[PBEsol] La₂Zn₃Al (space group Cm, monoclinic): intrinsic resistivity at 300 K = 52.7 μΩ cm
[PET-OMat-S (machine-learned potential)] BaHfP2O8 (space group C2/m), +1.5% uniaxial strain along [001]: cell volume per atom = 15.5 Å^3/atom
[LDA+U] Ba₃HfTiSnO₉ (space group P3m1, trigonal): cell volume per atom = 13.3 Å^3/atom
[HSE06] YGaOSe2 (space group P4/nmm): theoretical minimum direct band gap = 1.789 eV